Compound, Symmetry, Case, Method, Remark, Result
TlKCs2F4, "Cm, #8", -, r2SCAN, -, heat of formation -2.60 eV/atom
CdMgRb2F6, "Fm-3m, #225", +0.75% (001) biaxial strain, vdW-DF-C09, -, ΔE vs. the undeformed cell 0.789 meV/atom; avg. in-plane stress (+ = tension) 1.057 GPa
MoW2Zr2Ta, "Amm2, #38", -, PBEsol, -, "near-Fermi-level density of states (DOS, window half-width ≈ 0.2 eV) 1.050 states/eV per atom; G_VRH 52.40 GPa; modulus of elasticity (Hill average) 143.7 GPa; Drude plasma energy ħω_p averaged over directions 6.054 eV; product of resistivity and electron mean free path, averaged over directions 6.837 10⁻¹⁶ Ω m²; ν_VRH 0.371"
Be4S3O, "Amm2, #38", -, M08-HX, -, calculated energy band gap 5.89 eV
TiGe, "P2_13, #198", fixed CrGe cell, r2SCAN, -, lowest optical-branch frequency at the BZ center (negative for an imaginary mode) 38.28 cm⁻¹
Pd3V, "Pm-3m, #221", "+2.25% uniaxial deformation along [111], cell otherwise fixed", WC, not the ground state, total magnetic moment per atom 0.31 μ_B/atom
Ni3CoRh2Ti2, "Fmmm, #69", -, r2SCAN, -, "near-Fermi-level density of states (DOS, window half-width ≈ 0.4 eV) 0.556 states/eV per atom; near-EF spin polarization -48.98 %; highest zone-center phonon frequency of the computed cell 279.9 cm⁻¹; maximum atom-resolved spin moment 1.593 Bohr magnetons; enthalpy of mixing ΔH_mix from the P4/mmm end members TiRhCo2 and TiRhNi2 -25.58 meV/atom"
AsTe2, P-3m1, -, HSEsol+SOC, -, cell volume per atom 26.7 A^3/atom
GaNaAsH, "P3m1, #156", -, PBEsol, doubtful, static k value 14.1
ZnCo2ZrHf, "Imm2, #44", uniaxial strain ε = +0.75% along [010], PBEsol+DMFT, -, maximum dynamically screened moment of a d shell in the paramagnetic state 0.140 Bohr magnetons; largest unscreened (instantaneous) d-shell local moment 1.420 Bohr magnetons; quasiparticle mass renormalisation 1.188
Ag2KPTe4, "I-42m, #121", -, PBEsol+D3(BJ), doubtful: it relaxed to a cell whose proportions differ from the given one's by over 8%, heat of formation -0.08 eV/atom
Sr2AgAuCu2Si4, C222, -, MS1, -, heat of formation -0.30 eV/atom
Al2SrS4, "I422, #97", +0.8% (110) biaxial strain, PBEsol, -, lowest optical-branch frequency at the BZ center (negative for an imaginary mode) 61.88 cm⁻¹; mean electronic dielectric constant ε∞ 4.829; long-wavelength index of refraction (isotropic average) 2.198
Au2MgCa, "P4/mmm, #123", -, HSE06, -, cell volume per atom 21.0 A^3/atom
Ag2TiSe3, Imm2, -, PBEsol, without LO-TO splitting, ω_max(Γ) 334 cm⁻¹
Pt2HfSc2, "P-3m1, #164", -, r2SCAN, -, e-ph resistivity at 300 K (I ∥ ab) 28.62 μΩ·cm; c-axis electron-phonon resistivity at 300 K 49.37 μΩ·cm; λe-ph 0.304; electronic mean free path ℓ at 300 K 7.711 nm
Ir4N, Pm-3m, -, SevenNet-l3i5 (machine-learned potential), without LO-TO splitting, ω_max(Γ) 246 cm⁻¹
SnHf2Sb3, "P-4m2, #115", "biaxially strained by +2.25% in the (100) plane, cell otherwise fixed", PET-OMAD-S (machine-learned potential), -, ΔE vs. the undeformed cell 14.43 meV/atom; avg. in-plane stress (+ = tension) 4.214 GPa
SnRuMg2, "P6_3/mmc, #194", -, PBEsol, -, heat of formation -0.17 eV/atom
PtSnS2Te2, "P3m1, #156", +1% (0001) biaxial strain, LDA, -, "near-Fermi-level density of states (DOS, window half-width ≈ 0.2 eV) 0.312 states/eV per atom"
AlGaBNAs2, "Cm, #8", -, AM05, -, "near-Fermi-level density of states (DOS, window half-width ≈ 0.4 eV) 0.079 states/eV per atom"
AlAg2SrGe, "Imm2, #44", -, PBEsol, -, bulk modulus 70 GPa
Sc3O, "R-3c, #167", -, MS1, doubtful: it includes the strain energy of another functional's geometry, heat of formation -1.49 eV/atom
AgCuAl4, R-3m, -, HSE12, -, calculated energy band gap 0.00 eV